Calculated properties

Q: What does LAK on r²SCAN geometries give for an O atom (bonded to 2 In and 1 Zn; 3.21 Å from the defect) at an O vacancy with one H 2.2 Å away (charge -1; as H on metal; the missing O was bonded to 2 In and 1 Ga; the metals nearest to the vacant site are In at 1.4 Å, In at 1.9 Å, Ga at 2.9 Å, Zn at 3.0 Å and Ga at 3.1 Å) in reduced-density amorphous InGaZnO4 (ρ = 5.53 g cm⁻³) (remark: such values missed their lab check; a learned potential made the glass; it may ionize in a larger cell; metals trap two of the electrons, and in HSE06 such forms are almost never as stable as charge +1)?
A: The quadrupole coupling C_Q of ¹⁷O is 4.21 MHz.

Task: estimate the r2SCAN result for an In atom (bonded to 6 O at 2.12 to 2.30 Å) in amorphous In-Zn oxide (In:Zn = 2:1) (defect-free, quenched sample 3) (remark: such values missed their lab check, which had only other elements; a learned potential made the glass; the sign means little, as η is near 1).
Answer: quadrupole coupling C_Q of ¹¹⁵In 157 MHz and field-gradient asymmetry η 0.93

Q: What does rev-vdW-DF2 give for N2 adsorbed on the (111) face of rhodium with an existing adlayer of 1.9 acac/nm² (1.57 nm² cell, acac: acetylacetonate) (remark: this method missed its lab check on clean surfaces; the clean surface's cell may differ in width)?
A: The change in adsorption energy from the clean surface (positive if weaker) is -0.04 eV.

Q: What does HSE06//r²SCAN+rVV10 give for the reaction OH(surface) + 1/2 Cl2(g) → Cl(surface) + 1/2 O2(g) + 1/2 H2(g) on Si(111) with each top Si singly capped by OH, 0.9 OH per nm² of which are replaced by Cl (simulation cell with a 1.15 nm² cross-section parallel to the surface) (remark: r2SCAN+rVV10 missed its lab check on metals)?
A: The mean reaction energy (from zero up to this coverage) is 1.46 eV.

Q: What does harmonic transition-state theory on RPBE//rev-vdW-DF2 give for the decomposition of surface-bound MoF5 to surface-bound MoF4 and F on Mo(110) with 14.3 coadsorbed Al atoms per nm² (1.12 nm² of surface per periodic cell) (remark: may be too fast, as any rise to the separated fragments isn't counted)?
A: The log10 of the reaction probability per collision from the gas (300 °C) is 0.0.

Q: What does r2SCAN give for Ga on As's site next to interstitial H in zinc-blende GaAs in F-43m (in its lowest form at each charge) (remark: the spin is unsure; one charge would lose its carrier to a band)?
A: The transition level above valence band (+1/0) is -0.04 eV, the pressure coefficient of the transition level's height above the valence band (+1/0) is -11 meV/GPa and the pressure coefficient of the transition level's depth below the conduction band (+1/0) is 122 meV/GPa.

Q: What does vdW-DF2 give for Si2H6 on clean Cu(100) (coverage 0.99 per nm², reacted: split into 2 × SiH3 (on Cu), 1 Si-Si bond opened) (remark: the same calculation in r2SCAN+rVV10 missed its lab check; other products may be lower)?
A: The reactive adsorption energy from the gas (negative if exothermic) is 0.01 eV.

Q: What does LAK on r²SCAN+rVV10 geometries give for HfS2 (P-3m1) with Re on 2.08% of the Hf sites (3.1×10²⁰ cm⁻³) (bulk layered crystal, periodic array of neutral dopants, at the undoped r2SCAN+rVV10 lattice, no spin-orbit coupling) (remark: not checked against measurements)?
A: The share of the conduction band edge on Re is 10 % and the spin splitting of the conduction band edge (minority minus majority) is -0.081 eV.

Q: What does ωB97M-V/SMD//B3LYP-D4 with 12 explicit outer waters plus a DLPNO-CCSD(T) correction found without them give for the aqueous equilibrium [Sb(OH)3] + Br⁻ + H⁺ ⇌ [SbBr(OH)2(H2O)] (remark: not checked against measurements, and ωB97M-V/SMD's mean absolute error on binding constants is 2.5 log units)?
A: The log10 of the equilibrium constant at 25 °C is 0.3.

Task: estimate the r2SCAN result for an O atom (bonded to 1 Ga and 2 Zn; to 1 In, 1 Ga and 2 Zn without the defect; 2.88 Å from the defect) at an O vacancy with one H 4.3 Å away (charge -1; as H on metal; the missing O was bonded to 2 In and 2 Zn; the metals nearest to the vacant site are In at 1.7 Å, Zn at 1.9 Å, Zn at 2.0 Å, Zn at 2.6 Å and Zn at 3.3 Å) in amorphous indium gallium zinc oxide with an atomic ratio of In:Ga:Zn = 1:1:2 (remark: not checked against measurements; a learned potential made the glass; it may ionize in a larger cell; metals trap two of the electrons, and in HSE06 such forms are almost never as stable as charge +1; includes a lasting rearrangement of the glass; without the cell's charged background, about 0.2 eV higher per unit of positive charge; with the core hole its sign may differ).
Answer: initial-state O 1s binding-energy shift (relative to its element's mean in the defect-free film) -0.12 eV and initial-state O 1s binding-energy shift (relative to the same atom without the defect) -0.35 eV

Q: What does PBEsol give for vacancy-compensated Mg-doped Hf0.25Zr0.75O2 in the antipolar Pbca structure, 3.12% Mg on cation sites, 1.56% V_O on O sites (zero stress, one Zr24Hf7MgO63 special quasirandom structure (SQS)) (remark: not checked against measurements)?
A: The energy relative to the polar Pca21 phase is -9.8 meV per formula unit.

Task: estimate the r2SCAN result for a Zn atom (bonded to 4 O; 2.81 Å from the defect) at interstitial H (charge +1; as a hydroxyl; nearest metals In at 2.8 Å, Zn at 2.8 Å, In at 2.9 Å, Ga at 3.4 Å and In at 3.7 Å) in amorphous In-Ga-Zn oxide (In:Ga:Zn = 10:1:1) (remark: not checked against measurements; a learned potential made the glass; includes a lasting rearrangement of the glass; without the cell's charged background, about 0.2 eV higher per unit of positive charge; with the core hole its sign may differ).
Answer: initial-state Zn 1s binding-energy shift (relative to its element's mean in the defect-free film) 0.26 eV and initial-state Zn 1s binding-energy shift (relative to the same atom without the defect) -0.08 eV

Q: What does harmonic transition-state theory on rev-vdW-DF2 give for the reaction Ni(Me-amd)2* → Ni(Me-amd)* + Me-amd* on Ni/Si-terminated NiSi(111) precovered with 7.8 Ni per nm² (1.54 nm² cell, Me-amd: N,N'-dimethylacetamidinate) (remark: this method missed its lab check on clean surfaces' barriers; the saddle has no imaginary mode on a rigid slab; may be too fast, as any rise to the separated fragments isn't counted)?
A: The log10 of the reaction probability per collision from the gas (300 °C) is 0.0.

Q: What does rev-vdW-DF2 give for a 5-atom Al cluster on α-cristobalite SiO2(101) with 2.4 OSiMe3 and 2.4 OH per nm² (lowest form found, unreacted with the surface) (remark: the same calculation in r2SCAN+rVV10 missed its lab check; may include a change of the surface itself; an atom lies within the surface; rests on an intact structure that is metastable against reacting with the surface)?
A: The energy per atom relative to the bulk metal is 1.50 eV, the binding energy per atom against free atoms (positive if bound) is 1.85 eV and the energy to split into adsorbed clusters of 3 and 2 atoms is 2.69 eV.

Task: estimate the r²SCAN-D4//ωB97X-D3(BJ) result for the gas-phase proton-transfer reaction Zr(OH)2F2 + H2O → Zr(OH)3F + HF (remark: the same calculation in ωB97M-V missed its lab check on transition metals' reaction enthalpies).
Answer: reaction enthalpy at 298 K 56.0 kJ/mol

Task: estimate the r2SCAN result for a vacancy of O next to interstitial H in ZrSiO4 in I41/amd (charge -1, atom: Zr with 1 H at 1.93 Å and 7 O at 2.17 to 2.53 Å, 1.8 Å from the defect) (remark: the vacancy's electrons may be shared out unevenly).
Answer: Bader charge of Zr (ground state) 2.47 e and change in the Bader charge of Zr (from the perfect crystal) -0.28 e

Q: What does r2SCAN give for the (S_{N}–Si_{Al}) defect complex in AlN (defect charge of 0) (remark: such values missed their lab check, which had only other elements)?
A: The initial-state Al 2p binding-energy shift from the perfect crystal (mean over 4 atoms 2.9 Å from the defect's centre) is 0.28 eV, the initial-state Al 2p binding-energy shift from the perfect crystal (one atom 3.4 Å from the defect's centre, the lower in value of 2 sorts there) is -0.30 eV, the initial-state Al 2p binding-energy shift from the perfect crystal (mean over 2 atoms 3.4 Å from the defect's centre, the higher in value of 2 sorts there) is 0.09 eV, the initial-state Al 2p binding-energy shift from the perfect crystal (one atom 3.5 Å from the defect's centre) is -0.28 eV and the initial-state Al 2p binding-energy shift from the perfect crystal (one atom 5.9 Å from the defect's centre) is -0.35 eV.

Q: What does optB86b-vdW on r²SCAN geometries give for vacancy-assisted manganese migration in TaN in #187 (substitutional on the N site, paired with V_N) (remark: the same calculation in r2SCAN missed its lab check)?
A: The activation energy of diffusion at a fixed vacancy concentration is 2.91 eV.

Task: estimate the RPBE//r²SCAN+rVV10 result for the removal of one surface atom as Ti(g) on initially unpassivated TiN(100) with sulfur adsorbed to an areal density of 11.2 atoms/nm² (simulation cell with a 0.71 nm² cross-section parallel to the surface) (remark: not checked against measurements; a rebuilt layer, which a real surface needn't reach; an upper bound).
Answer: removal energy (at the easiest site found, with any ligands taken from the surface) 9.40 eV

Task: estimate the DD-PBE0 on HSE06 geometries result for the (Si_{Hf}–Ti_{Hf}) defect complex in polar orthorhombic HfO2 in #29 (charge -3, spin 3/2, about C1 symmetry, nucleus: O with 3 Hf at 2.08 to 2.14 Å, 5.76 Å from the atom with the most spin) (remark: a state with opposed spins is lower; the ground state is unsure; the electron may be partly the host's own).
Answer: isotropic ¹⁷O hyperfine coupling a -14.7 MHz, axial ¹⁷O hyperfine coupling b (A∥ = a + 2b) -1.43 MHz, quadrupole coupling eQVzz/h of ¹⁷O -1.38 MHz and net spin on the atom (in its Voronoi cell) 0.049 electrons

Task: estimate the r²SCAN+rVV10 result for an unsupported slab model of β-Ga2O3(100) built from 6 cation layers of the C2/m crystal (indexed on a 12.2 × 3.0 × 5.8 Å cell, 2×1 cell, bare, doped with 1 Si for Ga and 1 N for O per 35 Å² cell, dopants in the outermost cation layer) (remark: not checked against measurements).
Answer: mean effective coordination number of Si 4.0, mean bond length of Si 1.700 Å, mean Bader charge of Si 3.15 e, mean number of cations bound to N 3, mean bond length of N 1.860 Å and mean Bader charge of N -1.85 e

Task: estimate the optB86b-vdW on r²SCAN geometries result for Ge_{Si} in RuSi in #221 (remark: not checked against measurements).
Answer: solution energy (against bulk Ge and bulk Si) 0.82 eV

Q: What does HSE06 on r²SCAN geometries give for InSb (F-43m) with Al replacing 3.12% of the In atoms (4.5×10²⁰ cm⁻³) (neutral dopants in a periodic supercell, lattice constants fixed at the undoped r2SCAN+rVV10 values, without SOC) (remark: not checked against measurements)?
A: The number of free carriers per dopant in the host's bands is 0.00, the calculated band gap of the undoped host is 0.317 eV and the calculated gap between the doped cell's filled and empty bands (at the sampled k-points) is 0.337 eV.

Q: What does r²SCAN+rVV10 give for layered hexagonal Al0.67Sc0.33N (layers constrained to be planar) co-doped with 8.33% Hf on the cation sublattice and 8.33% C on the anion sublattice (zero stress, one Al28Sc16Hf4C4N44 special quasirandom structure (SQS))?
A: The volume per cation site is 22.82 Å³ and the c/a ratio is 1.263.